Computed values

- H solute atom in the Σ9 (221)/[1-10] symmetric tilt GB of face-centred cubic Rh, 0.87 nm² per solute atom: r2SCAN (remark: not checked against measurements; the host has moments that may be an artifact) free-surface segregation energy from an interstitial site in bulk Rh (negative if bound) (solute at its most stable site on either fracture surface) -0.88 eV
- B impurity at the coincidence-matched Rh(111)/Ta(110) (bcc) heterointerface, interfacial solute density of one atom per 0.75 nm², 6:5 surface cells in coincidence at 19.5°, tantalum layer strained by -0.4% and -2.4%: r2SCAN (remark: not checked against measurements; an idealized interface, with no sites tried inside the Ta; the host has moments that may be an artifact; the conductor would break within itself first) free-surface segregation energy from an interstitial site in bulk Rh (negative if bound) (solute on the Ta fracture surface) 0.12 eV
- interfacial O in the Rh(111)/N-TiN(111) coincidence interface (N-terminated TiN), A = 1.00 nm² per solute, coincidence lattice of 16:13 surface meshes, azimuthal rotation 13.9°, TiN strained by -0.4% and -0.4%: r2SCAN (remark: not checked against measurements; an idealized interface, with no sites tried inside the TiN; the host has moments that may be an artifact) free-surface segregation energy from an interstitial site in bulk Rh (negative if bound) (solute on the TiN fracture surface) -1.85 eV
- N-decorated coherent Rh(111)/Ru(0001) interface, interfacial solute density of one atom per 0.75 nm², 1:1 surface cells in coincidence at 0°, ruthenium layer strained by -0.6% and -0.6%: r2SCAN (remark: not checked against measurements; an idealized interface, with no sites tried inside the Ru; the host has moments that may be an artifact; the conductor would break within itself first) free-surface segregation energy from an interstitial site in bulk Rh (negative if bound) (solute on the Ru fracture surface) -2.92 eV